r2SCAN with half a core hole run on a-InGaZnO4, O atom (of a hydroxyl; neighbours Zn at 2.00 Å (which has 5 O), Zn at 2.07 Å (4 O), In at 2.16 Å (6 O); H at 0.994 Å; 0.99 Å from the defect) at interstitial H (charge +1; as a hydroxyl; nearest metals Zn at 2.3 Å, Zn at 2.4 Å, Zn at 2.5 Å, In at 2.5 Å and In at 2.7 Å), spectral broadening 1 eV, measured ZnO peak used as the energy calibration standard (remark: such values missed their lab check; a learned potential made the glass) finished: X-ray absorption onset E_onset at the O K edge (0.25 Mb criterion) = 534.00 eV, normalized first moment of the O K-edge XAS spectrum over 528–548 eV = 540.23 eV, energy position of peak 1 of 2 in the O K-edge X-ray absorption near-edge structure = 537.9 eV, E_peak (O K-edge XAS, 2nd of 2 peaks) = 540.9 eV
r2SCAN with a full core hole run on amorphous In-Ga-Zn-O (In:Ga:Zn = 1:1:2), O atom (neighbours Zn at 2.02 Å (which has 4 O), In at 2.15 Å (5 O), In at 2.15 Å (6 O), In at 2.17 Å (5 O)), defect-free, melt-quenched sample 2, broadened by 1 eV, energy scale aligned to the experimental peak of ZnO (remark: such values missed their lab check; a learned potential made the glass) finished: X-ray absorption onset E_onset at the O K edge (0.25 Mb criterion) = 531.86 eV, normalized first moment of the O K-edge XAS spectrum over 528–548 eV = 538.42 eV, energy position of peak 1 of 3 in the O K-edge X-ray absorption near-edge structure = 533.4 eV, E_peak (O K-edge XAS, 2nd of 3 peaks) = 537.0 eV, O K-edge XANES peak position (peak 3 of 3) = 539.1 eV
r2SCAN with half a core hole run on a-Ga2O3, O atom (neighbours Ga at 1.82 Å (which has 5 O), Ga at 1.91 Å (5 O), Ga at 2.20 Å (6 O)), quenched sample #4, defects: none, rearranged to lower energy, broadening: 1 eV, energy calibration: measured ZnO peak (remark: such values missed their lab check; a learned potential made the glass) finished: X-ray absorption onset E_onset at the O K edge (0.25 Mb criterion) = 532.39 eV, normalized first moment of the O K-edge XAS spectrum over 528–548 eV = 538.82 eV, energy position of peak 1 of 2 in the O K-edge X-ray absorption near-edge structure = 534.2 eV, E_peak (O K-edge XAS, 2nd of 2 peaks) = 540.4 eV
r2SCAN with half a core hole run on indium zinc oxide (amorphous, 1 In per 1 Zn), O atom (neighbours Zn at 1.94 Å (which has 4 O), Zn at 2.06 Å (4 O), Zn at 2.16 Å (5 O), Zn at 2.19 Å (5 O), In at 2.36 Å (6 O)), defect-free, melt-quenched sample 3, broadened by 1 eV, energy scale aligned to the experimental peak of ZnO (remark: such values missed their lab check; a learned potential made the glass) finished: X-ray absorption onset E_onset at the O K edge (0.25 Mb criterion) = 531.65 eV, normalized first moment of the O K-edge XAS spectrum over 528–548 eV = 538.57 eV, energy position of peak 1 of 3 in the O K-edge X-ray absorption near-edge structure = 534.0 eV, E_peak (O K-edge XAS, 2nd of 3 peaks) = 539.5 eV, O K-edge XANES peak position (peak 3 of 3) = 544.2 eV
r2SCAN with half a core hole run on indium gallium oxide (amorphous, 1 In per 1 Ga), O atom (neighbours Ga at 1.83 Å (which has 4 O), Ga at 1.86 Å (4 O), Ga at 1.96 Å (5 O)), defect-free, melt-quenched sample 3, broadened by 1 eV, energy scale aligned to the experimental peak of ZnO (remark: such values missed their lab check; a learned potential made the glass) finished: X-ray absorption onset E_onset at the O K edge (0.25 Mb criterion) = 533.46 eV, normalized first moment of the O K-edge XAS spectrum over 528–548 eV = 539.21 eV, energy position of peak 1 of 3 in the O K-edge X-ray absorption near-edge structure = 538.2 eV, E_peak (O K-edge XAS, 2nd of 3 peaks) = 542.9 eV, O K-edge XANES peak position (peak 3 of 3) = 547.1 eV
LAK with a full core hole on r2SCAN geometries run on amorphous In-Ga-Zn-O (In:Ga:Zn = 4:2:3), O atom (neighbours Zn at 2.00 Å (which has 5 O), In at 2.10 Å (4 O), In at 2.30 Å (5 O), In at 2.31 Å (5 O); 2.6 Å from the defect) at an O vacancy (charge 0; the missing O was bonded to 1 In, 1 Ga and 1 Zn; nearest metals Ga at 1.6 Å, Zn at 1.7 Å, In at 2.3 Å, In at 3.0 Å and Zn at 3.1 Å), spectral broadening 1 eV, measured ZnO peak used as the energy calibration standard (remark: such values missed their lab check; a learned potential made the glass) finished: X-ray absorption onset E_onset at the O K edge (0.25 Mb criterion) = 530.95 eV, normalized first moment of the O K-edge XAS spectrum over 528–548 eV = 538.18 eV, energy position of peak 1 of 3 in the O K-edge X-ray absorption near-edge structure = 534.7 eV, E_peak (O K-edge XAS, 2nd of 3 peaks) = 537.4 eV, O K-edge XANES peak position (peak 3 of 3) = 542.7 eV
r2SCAN with half a core hole run on amorphous In-Ga-Zn-O (In:Ga:Zn = 3:1:2), O atom (neighbours Zn at 1.99 Å (which has 4 O), In at 2.14 Å (5 O), In at 2.30 Å (5 O), In at 2.39 Å (4 O); 2.97 Å from the defect) at an O vacancy (charge 0; the missing O was bonded to 3 In and 1 Zn; nearest metals Zn at 1.5 Å, In at 2.0 Å, In at 2.4 Å, In at 2.7 Å and In at 3.4 Å), spectral broadening 1 eV, measured ZnO peak used as the energy calibration standard (remark: such values missed their lab check; a learned potential made the glass; includes a lasting rearrangement of the glass) finished: X-ray absorption onset E_onset at the O K edge (0.25 Mb criterion) = 530.61 eV, normalized first moment of the O K-edge XAS spectrum over 528–548 eV = 538.15 eV, energy position of peak 1 of 2 in the O K-edge X-ray absorption near-edge structure = 534.5 eV, E_peak (O K-edge XAS, 2nd of 2 peaks) = 537.1 eV
r2SCAN with a full core hole run on amorphous In-Ga-Zn-O (In:Ga:Zn = 1:1:4), O atom (neighbours Zn at 1.95 Å (which has 4 O), Zn at 1.97 Å (3 O), Zn at 2.00 Å (4 O), In at 2.30 Å (5 O); 1.88 Å from the defect) at an O vacancy (charge +2; the missing O was bonded to 1 In and 3 Zn; nearest metals In at 2.0 Å, Zn at 2.4 Å, Zn at 2.4 Å, Zn at 2.5 Å and Zn at 3.1 Å), spectral broadening 1 eV, measured ZnO peak used as the energy calibration standard (remark: such values missed their lab check; a learned potential made the glass) finished: X-ray absorption onset E_onset at the O K edge (0.25 Mb criterion) = 531.84 eV, normalized first moment of the O K-edge XAS spectrum over 528–548 eV = 538.45 eV, energy position of peak 1 of 4 in the O K-edge X-ray absorption near-edge structure = 533.1 eV, E_peak (O K-edge XAS, 2nd of 4 peaks) = 536.2 eV, O K-edge XANES peak position (peak 3 of 4) = 538.8 eV, energy position of peak 4 of 4 in the O K-edge X-ray absorption near-edge structure = 541.2 eV